1. intermetallic CsRb2Ga9 (I-4m2, no. 119): DFT-PBEsol (remark: doubtful: it includes the strain energy of another functional's geometry) energy of mixing from RbGa3 and CsGa3 in the I-4m2 structure 2.480 meV/atom